According to PBEsol on HSE06 geometries, a Mn–vacancy defect pair (Mn_Ga–V_N) in wurtzite GaN (space group P63mc, #186) (charge +3, spin 2, about Cs symmetry, nucleus: Ga with 4 N at 1.93 to 1.99 Å, 3.12 Å from the atom with the most spin, mean of 2 alike) has a ⁶⁹Ga quadrupolar coupling constant C_Q of 13.7 MHz and a spin density integrated over the atom's Voronoi cell of 0.012 electrons.